{"formula": "wet chemical oxidation of the Ge-Si bond in SiGe (cluster model GeH2(SiH3)-SiH3) by aqueous H2O2", "case": "[etchant] = 1 mol/L, no additional explicit waters, single-step oxidation", "xc": "DLPNO-CCSD(T)/CBS//B3LYP-D4 plus ωB97M-V/SMD solvation", "remark": "this method missed its lab check; the change with temperature is unreliable; another saddle is lower in this method; ωB97M-V's barriers for Ge and SiGe are far above those from measured etch rates", "lg(k/s⁻¹) per bond from Eyring theory at 80 °C and c(etchant) = 1 mol/L": -13.1}
{"formula": "amorphous In-Ga-Zn-O (In:Ga:Zn = 3:1:1)", "case": "Zn atom (bonded to 4 O; 2.15 Å from the defect) at an O vacancy (charge +2; the missing O was bonded to 2 In and 2 Zn; nearest metals Zn at 2.1 Å, In at 2.2 Å, In at 2.4 Å, Zn at 3.1 Å and In at 3.8 Å)", "xc": "HSE06 on r²SCAN geometries", "remark": "such values missed their lab check; a learned potential made the glass", "⁶⁷Zn NMR quadrupolar coupling parameter C_Q [MHz]": 27.2}
{"formula": "amorphous In-Ga-Zn oxide (In:Ga:Zn = 3:2:1)", "case": "In atom (bonded to 6 O at 2.11 to 2.23 Å), defect-free, quenched sample 5", "xc": "r²SCAN", "remark": "such values missed their lab check, which had only other elements; a learned potential made the glass; the sign means little, as η is near 1", "¹¹⁵In NMR quadrupolar coupling parameter C_Q [MHz]": -56, "electric field gradient asymmetry parameter": 0.99}
{"formula": "the gas-phase dissociative electron attachment e⁻ + As(OEt)3 → As(OEt)2⁻ + OEt", "xc": "CCSD(T)//ωB97X-D3(BJ)", "remark": "not checked against measurements; a structure keeps a stray imaginary mode", "0 K thermochemical limit for the reaction [eV]": 2.42}
{"formula": "InGaZnO4 in the amorphous state", "case": "reaction Zn-O + NH3 → Zn-NH2 + H-O of one molecule with one Zn-O bond, lowest obtained in a survey of bonds of the same type", "xc": "rev-vdW-DF2 on r²SCAN+rVV10 geometries", "remark": "barely checked against measurements; a learned potential made the glass; probably about 0.2 eV too low, to judge by coupled cluster on molecules; the search is unsure in glasses with a metal; the molecule may have easier ways to react; the attacked bond doesn't fully break; includes a lasting rearrangement of the glass; a higher saddle may lie on the way", "energy of the transition state with respect to the separated reactants (free molecule and glass) [eV]": 0.23}
{"formula": "O vacancy with added S near the interface of orthorhombic Hf0.5Zr0.5O2(100) on amorphous SiO2", "case": "at a depth of 0.3 Å in orthorhombic Hf0.5Zr0.5O2, measured from interface 1", "xc": "HISS", "remark": "one site in one model; shallow levels aren't counted; the passivant doesn't stay bonded at the defect; the defect moves or rebonds away from this site; includes a wider rearrangement of the stack; a more oxidized form may be more stable; a charge that is stable in HSE06 wasn't tried in r2SCAN; its depth differs with its charge", "most stable charge state for E_F at the valence band maximum of orthorhombic Hf0.5Zr0.5O2 [e]": 6, "thermodynamically stable charge state at E_F = E_CBM of orthorhombic Hf0.5Zr0.5O2 [e]": -1}
{"formula": "second reaction intermediate of V-O bond breaking in the wet etching of V2O5 by aqueous HF2⁻ (cluster model VO(OH)2-OVO(OH)2)", "case": "3 further explicit waters, etchant at 1 mol/L, a path on which the metal first binds the new group; at this point: with the bond whole and a new group other than water on the metal", "xc": "ωB97M-V/SMD//B3LYP-D4", "Wiberg bond order (WBO) of the vanadium–oxygen bond to the leaving group": 1.11}
{"formula": "Ga1 N1", "case": "Cd–Fe complex (Cd(Ga)–Fe(Ga)), charge -1, spin 5/2, about Cs symmetry, nucleus: Ga with 4 N at 1.90 to 1.95 Å, 3.24 Å from the atom with the most spin, mean of 2 alike", "xc": "DD-PBE0 on HSE06 geometries", "⁶⁹Ga quadrupole coupling constant [MHz]": -11.6, "Voronoi spin population of the atom [electrons]": 0.009}
{"formula": "adsorbate-free cubic-phase TaN(100) with structural distortion", "case": "surface Ta atom (bonded to 5 N, and to N of the adsorbate; 0.6 Å below the adsorbate-free surface's top heavy atom) beside intact adsorbed HNMe2, adsorbed at an areal density of 0.65/nm²", "xc": "r²SCAN ΔSCF on r²SCAN+rVV10 geometries", "remark": "its lab check passed, but had no case like this; the thin slab distorts; the surface is metastable, as it has a lower form; the slab is probably too thin, so it may be 0.4 eV off", "Ta 4f7/2 BE shift from the substrate signal [eV]": -0.11, "initial-state term of ΔE_B(Ta 4f7/2) relative to the substrate line [eV]": -0.21, "screening component of the substrate-referenced tantalum 4f7/2 binding-energy shift [eV]": 0.10}
{"formula": "PtAl2", "sg": "Fm-3m", "case": "F migration by the interstitial mechanism", "xc": "PBEsol + harmonic transition-state theory on rescaled r²SCAN geometries and vibrations", "remark": "not checked against measurements; the lowest interstitial has a host atom off its site, which may take a high barrier to reach; in the undisturbed crystal it would dissolve less, bind to vacancies more strongly and perhaps move faster; an unconverged hop may be higher; reaching this path from the most stable site may cost more", "log10 of the diffusion coefficient in m²/s at 100 °C": -16.3, "log10 of the diffusion coefficient in m²/s at 400 °C": -12.4, "log10 of the diffusion coefficient in m²/s at 800 °C": -10.5, "effective activation energy of diffusivity, −k_B d(ln D)/d(1/T), at 400 °C [eV]": 0.66, "log10 of the diffusion pre-exponential factor D_0 (m²/s) at 400 °C": -7.4}
{"formula": "wurtzite GaN with Fe on 16.7% of the cation sites", "case": "stress-free, one quasi-random Ga40Fe8N48 cell", "xc": "HSE06", "remark": "this method missed its lab check; an electronic state is unsure", "calculated VBM–CBM gap (counting any defect levels) [eV]": 2.33}
{"formula": "reaction MoO2(acac)2* → MoO2(acac)* + acac* on Mo(110) precovered with 9.1 O per nm²", "case": "1.75 nm² cell, acac: acetylacetonate", "xc": "harmonic transition-state theory on optB88-vdW//rev-vdW-DF2", "remark": "the same calculation in rev-vdW-DF2 missed its lab check on clean surfaces' barriers; the barrier may be too high, as the path starts above the reactants' lowest state; DFT didn't follow the whole path; may be too fast, as any rise to the separated fragments isn't counted", "log10 k_fwd (s⁻¹) at 200 °C": 3.8, "log10 k_fwd (s⁻¹) at 300 °C": 5.7, "log10 k_fwd (s⁻¹) at 400 °C": 7.1, "log10 of the reactive uptake coefficient at 300 °C, excluding site blocking by the layer": 0.0}
{"formula": "CH3OH* → CH3O* + H* on acac-precovered Ru(10-15) (1.8 acac/nm²)", "case": "1.69 nm² cell, acac: acetylacetonate", "xc": "harmonic transition-state theory on r²SCAN+rVV10//rev-vdW-DF2", "remark": "the same calculation in rev-vdW-DF2 missed its lab check on clean surfaces' barriers; the barrier may be too high, as the path starts above the reactants' lowest state; any barrier to entering the layer is left out", "log10 of the reactive uptake coefficient at 300 °C, excluding site blocking by the layer": -0.1}
{"formula": "the gas-phase protolysis Nb(NH2)Cl4 + NH3 → Nb(NH2)2Cl3 + HCl", "xc": "PBE0-D3(BJ)//ωB97X-D3(BJ)", "remark": "the same calculation in ωB97M-V missed its lab check on activation energies; the saddle lies below the separated products; a lower saddle may exist", "H(TS) − H(separated reactants) at 298 K on the singlet (S = 0) surface [kJ mol⁻¹]": 44.7}
{"formula": "(110) face of bare tungsten", "case": "ordered monolayer of the thiol C6H6S (R-SH → RS* + ½ H2, R = phenyl), packing density 4.04 molecules/nm², 2 per supercell", "xc": "rev-vdW-DF2", "remark": "this kind of calculation missed its lab check; a ring has leant over, and binds through its carbons", "ML thickness (top atom of uncoated substrate to top atom of film, leaving out H) [Å]": 5.0}
{"formula": "inward migration of oxygen at the Ni/Si-terminated (010) surface of NiSi", "case": "b < a < c setting, least strongly bound atom of a 10.4 nm⁻² O adlayer (6/cell), the rest staying adsorbed, lowest-energy surface site → lowest-energy site ≤ 2.15 Å deep", "xc": "BEEF-vdW + harmonic transition-state theory on rescaled rev-vdW-DF2 geometries and vibrations", "remark": "not checked against measurements; a whole plane shifted sideways, so it may depend on the slab's size", "log₁₀ rate constant (s⁻¹) at 200 °C": -13.0, "log₁₀ rate constant (s⁻¹) at 300 °C": -8.5, "log₁₀ rate constant (s⁻¹) at 400 °C": -5.3}
{"formula": "diamond(100)-2×1, clean, symmetric-dimer model", "case": "Hf atom (bonded to 4 Cl, and to C of the surface) of intact adsorbed HfCl4, adsorbed at an areal density of 0.99/nm²", "xc": "r²SCAN on r²SCAN+rVV10 geometries", "remark": "a lower magnetic state wasn't used; less sure, as electrons probably drifted into a level that the hole pulls down", "final-state Bader charge of Hf, including the core-hole charge [e]": 2.23, "Bader electrons gained by the adsorbate upon core-hole creation (overestimates the charge transfer)": 0.44}
{"formula": "gas-phase reaction WCl5 + Si(OCH3)(OSiH3)3 → W(CH3O)Cl4 + SiCl(OSiH3)3", "case": "second reactant: a molecular model of a methoxy group; surface modeled: silica", "xc": "ωB97X-D3(BJ)", "entropy change of the reaction at 298 K and 1 bar [J/(mol K)]": 9.5}
{"formula": "HfSiO4", "sg": "I41/amd", "case": "Al on Si's site next to Al on Si's site, charge -1, spin 1/2, about Cs symmetry", "xc": "PBEsol on HSE06 geometries", "remark": "this charge is never the stable one", "total spin-up minus spin-down population of the Al atoms [electrons]": -0.01, "total spin-up minus spin-down population of the Hf atoms [electrons]": -0.03, "total spin-up minus spin-down population of the O atoms [electrons]": 1.04, "total spin-up minus spin-down population of the Si atoms [electrons]": 0.00}
{"formula": "θ-Al2O3", "sg": "C2/m", "case": "oxygen divacancy (V(O)–V(O)), charge +1, spin 1/2, on the O site with 3 Al at a mean 1.83 Å and the O site with 3 Al at a mean 1.79 Å, about C1 symmetry, nucleus: O with 3 Al at 1.76 to 1.84 Å, 3.47 Å from the atom with the most spin", "xc": "r²SCAN on HSE06 geometries", "remark": "this charge is never the stable one; in a test radical the isotropic part was over 25% off the all-electron value", "isotropic ¹⁷O hyperfine constant A_iso [MHz]": -17.0, "anisotropic part b of the ¹⁷O hyperfine interaction (A∥ = a_iso + 2b) [MHz]": -2.88}
{"formula": "F dopant at the O site of amorphous In-Zn-O with cation ratio In:Zn = 5:1", "case": "defect charge +1, fluoride anion with Zn–F and In–F bonds of 1.98 and 2.10 Å, respectively", "xc": "r²SCAN", "remark": "a learned potential made the glass", "wavenumber of the highest harmonic normal mode of the defect in a frozen host [cm⁻¹]": 444, "q_Bader of that F [e]": -0.79}
{"formula": "hydroxylated α-cristobalite SiO2(101) (single silanols, 4.9 OH/nm²)", "case": "reaction O-AlEt2* + H2O2 → O-AlEt(OOH)* + C2H6 (co-reactant's ligand exchange; following O-H* + AlEt3 → O-AlEt2* + C2H6; the grafted Al is bonded to one O and one OH of the surface), simulation box cross-sectional area: 1.63 nm2", "xc": "transition-state theory on rev-vdW-DF2//r²SCAN+rVV10", "remark": "r2SCAN+rVV10 missed its lab check on barriers", "base-10 logarithm of the forward reaction rate constant (s⁻¹) from the adsorbed complex at 300 °C": 8.0, "base-10 logarithm of the forward reaction rate constant (s⁻¹) from the adsorbed complex at 400 °C": 8.7}
{"formula": "reaction Pt(CH3)2(Cp)* → Pt(CH3)(Cp)* + CH3* on Pt(111)", "xc": "harmonic transition-state theory on RPBE//rev-vdW-DF2", "remark": "an adsorbate's ring lies on the surface, and has nearly left its metal", "log10 k_fwd (s⁻¹) at 200 °C": 4.2, "log10 k_fwd (s⁻¹) at 300 °C": 5.6, "log10 k_fwd (s⁻¹) at 400 °C": 6.6, "log10 of the backward rate constant in site⁻¹ s⁻¹ at 300 °C and unit coverages": 2.5}
{"formula": "H2 adsorbed on Al-terminated D023-ZrAl3(110)", "xc": "detailed balance with unit sticking on r²SCAN+rVV10//rev-vdW-DF2", "remark": "the same calculation in rev-vdW-DF2 missed its lab check on binding energies", "log10 of the desorption rate constant in s⁻¹ at 200 °C": 11.5, "log10 of the desorption rate constant in s⁻¹ at 300 °C": 11.4, "log10 of the desorption rate constant in s⁻¹ at 400 °C": 11.4}
{"formula": "indium gallium oxide (amorphous, 1 In per 1 Ga)", "case": "O atom (neighbours Ga at 1.91 Å (which has 5 O), Ga at 1.93 Å (5 O), In at 2.31 Å (5 O), In at 2.50 Å (6 O); 2.71 Å from the defect) at interstitial H (charge -1; as H on metal; nearest metals In at 1.8 Å, In at 2.1 Å, Ga at 2.7 Å, In at 3.2 Å and Ga at 3.4 Å)", "xc": "r²SCAN", "remark": "such values missed their lab check; a learned potential made the glass; usually not the lowest form at this charge; includes a lasting rearrangement of the glass", "C_Q(¹⁷O) [MHz]": -3.65, "electric field gradient asymmetry parameter": 0.35}
{"formula": "cubic Cu1 I1", "sg": "F-43m", "case": "under uniaxial tension along [110], all other stress components relaxed", "xc": "RPBE", "remark": "past the first instability in r2SCAN", "tensile stress (true) at 17.5% extension [GPa]": 3.32, "tensile stress (true) at 20% extension [GPa]": 3.16}
{"formula": "clean Si(111) 2×2 adatom reconstruction", "case": "band of the bend of SiH bonded to three Si (2 modes per cell) at the reacting site after the step AsH3(g) → AsH2* + H* (at an adatom and the nearest rest atom (bare Si and bare Si)), computational cell 1.5 nm² in area", "xc": "PBEsol", "remark": "the product may have lower forms", "intensity-weighted ⟨ν̃_harm⟩ [cm⁻¹]": 592}
{"formula": "bare NiAl(110)", "case": "C atom (bonded to H and 2 C; one of 4 alike) of intact adsorbed benzotriazole, coverage 1.08 per nm²", "xc": "PBEsol ΔSCF on r²SCAN+rVV10 geometries", "remark": "not checked against measurements", "core-level C 1s binding-energy shift (relative to C bonded to H and 2 C in gaseous benzotriazole, a mean over 4 such atoms, after adding the adsorbate-free surface's work function) [eV]": -1.32}
{"formula": "Ti adatom on Au(100)", "xc": "transition-state theory on r²SCAN+rVV10", "remark": "this method missed its lab check on barriers; the adatom is metastable, as it's lower once it enters or rearranges the surface; functionals disagree on its spin; the prefactor is assumed, and may be tenfold off", "rate per path of the adatom exchange mechanism with a surface-layer atom at 25 °C [s⁻¹]": 1.7e+10, "rate per path of the adatom exchange mechanism with a surface-layer atom at 100 °C [s⁻¹]": 5.4e+10, "rate per path of the adatom exchange mechanism with a surface-layer atom at 250 °C [s⁻¹]": 2e+11}
{"formula": "bixbyite In2O3", "sg": "Ia-3", "case": "Ir dopant on an In site, In site of S6 symmetry, charge state +1, 1 unpaired electrons", "xc": "r²SCAN + T-matrix", "remark": "not checked against measurements; the defect's scattering is probably a little low; a charged defect's resonance can depend on the cell's size; leaves out scattering by the defect's spin or reorientation", "f_res,min from the phonon scattering phase shifts, sharp or broad resonance [THz]": 3.7}
{"formula": "N vacancy plus F close to the interface between Si3N4 and a polar face of GaN", "case": "3.4 Å deep in a-Si3N4 on Ga-face GaN (0001), interface 1", "xc": "TASK", "remark": "one site in one model; the same calculation in HSE06 missed its lab check", "defect transition level (+2/0) above E_V of GaN [eV]": 1.85}
{"formula": "Ga1 Sb1", "case": "Si–vacancy complex (Si(Sb)–V(Sb)), lowest-energy configuration for each charge state", "xc": "r²SCAN", "remark": "not checked against measurements", "P_min (q = 0), lowest principal value of the elastic dipole tensor P_ij (P > 0 for expansion) [eV]": -17.2, "P_2 (q = 0), elastic dipole tensor eigenvalue with P_1 ≤ P_2 ≤ P_3 (positive for expansion) [eV]": -6.8, "highest principal component of the elastic dipole tensor, P_max (charge state 0, positive for expansion of the host) [eV]": -5.3}